Task: estimate the PET-OMat-S (machine-learned potential) result for Y6CoBiSb (P-6).
Answer: shear modulus (Hill average) 28.41 GPa, Young's modulus (Hill average) 73.01 GPa, highest zone-centre vibration of the computed cell 168.8 cm⁻¹, energy of mixing from Y6CoBi2 and Y6CoSb2 in the P-62m structure 0.187 meV/atom, Poisson's ratio (Hill average) 0.285 and longitudinal speed of sound in a polycrystal 3.894 km/s

Q: What does PBEsol give for trigonal SrSbAsO6 (#149)?
A: The shear modulus (Hill average) is 52.84 GPa, the Young's modulus (Hill average) is 136.1 GPa, the elastic constant C11 is 246.4 GPa, the elastic constant C12 is 109.6 GPa and the elastic constant C13 is 53.51 GPa.

Q: What does MEAM (force field) give for rhombohedral Pt3Cu4 (#160)?
A: The shear modulus (Hill average) is 54.67 GPa, the Young's modulus (Hill average) is 149.8 GPa, the elastic constant C11 is 309.7 GPa, the elastic constant C12 is 167.2 GPa, the elastic constant C13 is 144.1 GPa and the elastic constant C33 is 228.5 GPa.

Q: What does EAM (force field) give for orthorhombic Ti4Cu5Ag (#65) (remark: doubtful: it relaxed to a cell whose proportions differ from the given one's by over 8%)?
A: The shear modulus (Hill average) is 28.55 GPa, the Young's modulus (Hill average) is 78.87 GPa, the highest zone-centre vibration of the computed cell is 272.8 cm⁻¹, the Poisson's ratio (Hill average) is 0.381, the longitudinal speed of sound in a polycrystal is 4.653 km/s and the transverse speed of sound in a polycrystal is 2.039 km/s.

Q: What does PET-OMat-S (machine-learned potential) give for Zr6AlCrO2 (Amm2)?
A: The shear modulus (Hill average) is 64.08 GPa, the Young's modulus (Hill average) is 162.1 GPa, the highest zone-centre vibration of the computed cell is 402.7 cm⁻¹, the energy of mixing from Zr3AlO and Zr3CrO in the Cmcm structure is 4.763 meV/atom, the Poisson's ratio (Hill average) is 0.265 and the longitudinal speed of sound in a polycrystal is 5.682 km/s.

Q: What does MACE-MPA-0 (machine-learned potential) give for tetragonal Ni3GeSe4 (#121)?
A: The shear modulus (Hill average) is 16.88 GPa, the Young's modulus (Hill average) is 47.10 GPa, the elastic constant C11 is 84.25 GPa, the elastic constant C12 is 71.80 GPa, the elastic constant C13 is 68.95 GPa and the elastic constant C33 is 84.63 GPa.

Q: What does MACE-MPA-0 (machine-learned potential) give for trigonal Y2Pd6In (#164)?
A: The shear modulus (Hill average) is 19.99 GPa, the Young's modulus (Hill average) is 56.40 GPa, the elastic constant C11 is 162.8 GPa, the elastic constant C12 is 78.10 GPa, the elastic constant C13 is 86.31 GPa and the elastic constant C33 is 125.7 GPa.

Q: What does PET-MAD-S 1.6 (machine-learned potential) give for rock-salt CaTe (Fm-3m)?
A: The shear modulus (Hill average) is 26.51 GPa, the Young's modulus (Hill average) is 65.25 GPa, the elastic constant C11 is 89.06 GPa, the elastic constant C12 is 16.06 GPa, the elastic constant C44 is 21.35 GPa and the Poisson's ratio (Hill average) is 0.231.

Q: What does PET-OMat-S (machine-learned potential) give for TlCrOsO6 (P312)?
A: The shear modulus (Hill average) is 22.71 GPa, the Young's modulus (Hill average) is 56.22 GPa, the elastic constant C11 is 152.9 GPa, the elastic constant C12 is 75.12 GPa, the elastic constant C13 is 9.44 GPa and the elastic constant C33 is 15.22 GPa.

Task: estimate the SevenNet-l3i5 (machine-learned potential) result for orthorhombic FeIrCo4 (#47) (remark: not the ground state).
Answer: shear modulus (Hill average) 104.4 GPa, Young's modulus (Hill average) 263.7 GPa, Poisson's ratio (Hill average) 0.263, longitudinal speed of sound in a polycrystal 5.251 km/s, transverse speed of sound in a polycrystal 2.976 km/s and elastic Debye temperature 438.2 K

Task: estimate the PET-OMat-S (machine-learned potential) result for orthorhombic Sr2Ga3 (#43).
Answer: shear modulus (Hill average) 21.49 GPa, Young's modulus (Hill average) 54.29 GPa, Poisson's ratio (Hill average) 0.263, longitudinal speed of sound in a polycrystal 3.747 km/s, transverse speed of sound in a polycrystal 2.124 km/s and elastic Debye temperature 235.0 K

Q: What does MACE-MPA-0 (machine-learned potential) give for monoclinic ZrTe2 (#12)?
A: The shear modulus (Hill average) is 30.51 GPa, the Young's modulus (Hill average) is 78.03 GPa, the Poisson's ratio (Hill average) is 0.279, the longitudinal speed of sound in a polycrystal is 3.714 km/s, the transverse speed of sound in a polycrystal is 2.056 km/s and the elastic Debye temperature is 228.5 K.

Task: estimate the MACE-MPA-0 (machine-learned potential) result for tetragonal AgIn2PSe2 (#119).
Answer: shear modulus (Hill average) 14.31 GPa, Young's modulus (Hill average) 38.93 GPa, elastic constant C11 72.55 GPa, elastic constant C12 26.00 GPa, elastic constant C13 40.21 GPa and elastic constant C33 58.85 GPa

Task: estimate the SevenNet-0 (machine-learned potential) result for tetragonal Ni5Ga2Si (#139).
Answer: shear modulus (Hill average) 41.23 GPa, Young's modulus (Hill average) 115.7 GPa, elastic constant C11 250.3 GPa, elastic constant C12 167.8 GPa, elastic constant C13 184.1 GPa and elastic constant C33 210.2 GPa

Q: What does HSE06 give for Y3ScAl4O12 (Pm)?
A: The shear modulus (Hill average) is 124.7 GPa, the Young's modulus (Hill average) is 313.5 GPa, the energy of mixing from ScAlO3 and YAlO3 in the Pnma structure is 12.49 meV/atom, the Poisson's ratio (Hill average) is 0.257, the longitudinal speed of sound in a polycrystal is 8.635 km/s and the transverse speed of sound in a polycrystal is 4.939 km/s.

Task: estimate the MACE-MPA-0 (machine-learned potential) result for monoclinic YSc3Al2N6 (#8).
Answer: shear modulus (Hill average) 85.34 GPa, Young's modulus (Hill average) 216.4 GPa, highest zone-centre vibration of the computed cell 672.4 cm⁻¹, energy of mixing from Sc2AlN3 and Y2AlN3 in the C2/m structure 26.48 meV/atom, Poisson's ratio (Hill average) 0.268 and longitudinal speed of sound in a polycrystal 7.731 km/s

Q: What does SevenNet-0 (machine-learned potential) give for tetragonal MgSc2Se4 (#111)?
A: The shear modulus (Hill average) is 9.95 GPa, the Young's modulus (Hill average) is 26.99 GPa, the elastic constant C11 is 39.18 GPa, the elastic constant C12 is 30.34 GPa, the elastic constant C13 is 25.97 GPa and the elastic constant C33 is 38.79 GPa.

Q: What does PET-OMat-S (machine-learned potential) give for tetragonal CaHfIr (#129)?
A: The shear modulus (Hill average) is 21.54 GPa, the Young's modulus (Hill average) is 58.43 GPa, the elastic constant C11 is 112.8 GPa, the elastic constant C12 is 71.48 GPa, the elastic constant C13 is 50.13 GPa and the elastic constant C33 is 71.62 GPa.

Task: estimate the PET-OMat-S+D3(BJ) (machine-learned potential) result for monoclinic HfS2Br2 (#12).
Answer: shear modulus (Hill average) 13.36 GPa, Young's modulus (Hill average) 33.54 GPa and Poisson's ratio (Hill average) 0.256

Q: What does SevenNet-l3i5 (machine-learned potential) give for trigonal MgCd2ZnSe4 (#156)?
A: The shear modulus (Hill average) is 16.03 GPa, the Young's modulus (Hill average) is 43.19 GPa, the elastic constant C11 is 68.88 GPa, the elastic constant C12 is 37.92 GPa, the elastic constant C13 is 32.58 GPa and the elastic constant C33 is 80.17 GPa.

Task: estimate the MACE-MPA-0 (machine-learned potential) result for orthorhombic LaTaN2O (#26).
Answer: shear modulus (Hill average) 96.47 GPa, Young's modulus (Hill average) 243.5 GPa, Poisson's ratio (Hill average) 0.262, longitudinal speed of sound in a polycrystal 5.797 km/s, transverse speed of sound in a polycrystal 3.291 km/s and elastic Debye temperature 456.7 K

Q: What does rev-vdW-DF2 give for monoclinic Sb2TeSe2 (#12)?
A: The shear modulus (Hill average) is 21.87 GPa, the Young's modulus (Hill average) is 54.45 GPa, the highest zone-centre vibration of the computed cell is 189.1 cm⁻¹, the energy of mixing from Sb2Te3 and Sb2Se3 in the R-3m structure is -7.105 meV/atom, the Poisson's ratio (Hill average) is 0.245 and the longitudinal speed of sound in a polycrystal is 3.270 km/s.

Task: estimate the PET-OMat-S (machine-learned potential) result for orthorhombic LaNiAu2 (#63).
Answer: shear modulus (Hill average) 30.89 GPa, Young's modulus (Hill average) 83.99 GPa, Poisson's ratio (Hill average) 0.360, longitudinal speed of sound in a polycrystal 3.388 km/s, transverse speed of sound in a polycrystal 1.587 km/s and elastic Debye temperature 195.9 K

Q: What does PET-MAD-S 1.6 (machine-learned potential) give for monoclinic LaY5As3P3 (#8)?
A: The shear modulus (Hill average) is 55.03 GPa, the Young's modulus (Hill average) is 133.1 GPa, the highest zone-centre vibration of the computed cell is 272.3 cm⁻¹, the energy of mixing from LaY5As6 and LaY5P6 in the C2/m structure is 0.804 meV/atom, the Poisson's ratio (Hill average) is 0.209 and the longitudinal speed of sound in a polycrystal is 5.432 km/s.